[r²SCAN] hexagonal CuGeHf in P6_3/mmc, #194: mean atomic volume = 15.9 Å^3/atom
[GGA-PBEsol] cubic GaOSc3 in Pm-3m, #221: mean atomic volume = 15.9 Å^3/atom